formula; space group; system; theory; remark; result
Si4O5N2-covered Si(001); -; "Si atom (bonded to 2 O at 1.65 to 1.68 Å, 1 N at 1.79 Å and 1 Si at 2.43 Å; 2.1 Å from the defect's centre; 1.5 Å into the amorphous Si4O5N2 from the interface) at an O vacancy with added H (charge +1; 0.1 Å into the Si from the interface) in a stack"; HSE06 ΔSCF; "atoms' shifts narrowly missed their lab check; one small model of the interface; the frozen core made Si's shifts 12% too large in test molecules"; Si 2p binding energy shift with respect to the same atom without the defect -0.32 eV
the aqueous cleavage of the Si-N bond of SiF3-NHSi(CH3)3 (a cluster model of SiCN) by water (helped by H3PO4); -; 3 further explicit waters, etchant at 1 mol/L, an alternative to the lowest path found, associative path; LC-ωPBE-D3(BJ)/SMD//B3LYP-D4; "this method missed its lab check; ωB97M-V's Si-N barriers are far below those from measured etch rates"; Gibbs free energy barrier at 25 °C (largest rise from the reactants or any preceding minimum) 65.4 kJ mol⁻¹
GaAs; F-43m; Zn on Ga's site at the Ga core of the Lomer edge dislocation, Burgers vector 1/2⟨110⟩, line along ⟨110⟩, glide plane (001), core structure: 5/7 ring, one defect per 16.0 Å of line; dielectric-dependent r2SCAN hybrid on r2SCAN geometries; "the same calculation in r2SCAN missed its lab check in Si; may be much too strong, as the cell's other dislocations add to the shear; includes the potential of a charged line, which depends on the cell; the crystal between the cell's cores is strongly sheared"; binding energy to the dislocation in charge state -1 (positive = attractive) 0.07 eV
Si substituting for Ni at the coincidence interface of Si-terminated NiSi2(111) with O-terminated α-quartz SiO2(0001); -; most stable site, one antisite atom per 0.88 nm², matched at 7:4 surface cells, rotated by 19.1°, SiO2 strained by 2.4% and 2.4%; DFT-r2SCAN; "an idealized interface, with no sites tried inside the SiO2; the partner has distorted"; "nearest-neighbour Si-Ni distance of the antisite atom 2.38 Å; minimum Si-Si interatomic distance measured from the antisite atom 2.39 Å; nearest-neighbour Si-O distance of the antisite atom 3.22 Å; QTAIM charge of the Si antisite atom 0.23 e; Voronoi cell volume of the Si antisite atom 15.1 Å³"